Computed values

1. AgAuCl4 [C2/c]: r2SCAN+rVV10 theoretical minimum direct band gap 0.71 eV, theoretical band gap including spin-orbit coupling 0.74 eV
2. USb2O6 [C2/m]: r2SCAN+rVV10 theoretical minimum direct band gap 1.42 eV, theoretical band gap including spin-orbit coupling 1.24 eV
3. InMoF6 [R-3]: r2SCAN+U theoretical minimum direct band gap 3.40 eV
4. PdGeSe3 [C2/m]: r2SCAN+rVV10 theoretical minimum direct band gap 1.16 eV
5. BaNi(SeO4)2 [R-3]: r2SCAN+U theoretical minimum direct band gap 4.25 eV
6. ordered AgIn0.5Ga0.5TeSe [C2]: r2SCAN+rVV10 theoretical minimum direct band gap 0.65 eV, theoretical band gap including spin-orbit coupling 0.51 eV
7. CuSbF7 [Imma]: r2SCAN theoretical minimum direct band gap 1.54 eV, theoretical band gap including spin-orbit coupling 1.50 eV
8. Hg(OH)F [P212121]: r2SCAN theoretical minimum direct band gap 1.97 eV, theoretical band gap including spin-orbit coupling 1.62 eV